Computed values

crystal & symmetry & method & relative change in cell volume on going from DFT to auxiliary-field QMC [%] \\
\hline
double perovskite LiBa$_{2}$IO$_{6}$ & - & AFQMC on the volume (against r2SCAN) & -1.7 \\
potassium magnesium carbonate & R-3m, no. 166 & AFQMC on the volume (against r2SCAN+rVV10) & 1.2 \\